DFT results

TiTaO4 (Cmmm), -2% uniaxial strain along [010] | PBE | lattice constant a 6.671 Å | lattice constant b 6.677 Å | lattice constant c 3.049 Å | density 7.159 g/cm³ | mean distance to the nearest neighbour 2.007 Å | shortest distance from Ti to its first shell of neighbours 2.007 Å
trigonal CrHfN3Ti (#156), uniaxially strained by +2.4% along [0001] | r2SCAN+rVV10 | density of states within about 0.4 eV of the Fermi level 0.278 states/eV per atom | largest spin moment on one atom 2.512 μB